Compound; Space group; System; Functional; Remark; Maximum zone-center phonon frequency (no LO-TO splitting) [cm-1]
ordered Mg0.2Cd0.8S; R3m; -; PET-MAD-S 1.6 (machine-learned potential); without LO-TO splitting; 376
Pb5Se4Te; R-3m; -2% biaxial strain in the (0001) plane; DFT-PBEsol; without LO-TO splitting; 150
KInH2F4; I422; -; PET-MAD-S 1.6 (machine-learned potential); without LO-TO splitting; 1445
Ca3SiO; Imma; -1% biaxial strain in the (001) plane; DFT-HSE06; without LO-TO splitting; 403
K2HfCl2I4; C2/m; -; rev-vdW-DF2; without LO-TO splitting; 294
ordered Hf0.75Ti0.25O2; Immm; same cell size and shape as Hf3SiO8; DFT-r2SCAN; without LO-TO splitting; 881
AgBiSBr2; Cmcm; -; DFT-r2SCAN; without LO-TO splitting; 275
Cu2Ga2GeO6; C2/m; under 9 GPa; PET-OMat-S (machine-learned potential); without LO-TO splitting; 724
MgZnSeTe; Cc; -; DFT-r2SCAN; without LO-TO splitting; 288
LaYO4; P1; (010)-plane biaxial strain: +4.5%, cell clamped out of plane; DFT-PBEsol; without LO-TO splitting; 837
SrRhGe3; I4mm; under 5 GPa; SevenNet-0 (machine-learned potential); without LO-TO splitting; 230
HgGa4P4Se; R3m; +1.5% biaxial strain in the (0001) plane; DFT-PBEsol; without LO-TO splitting; 364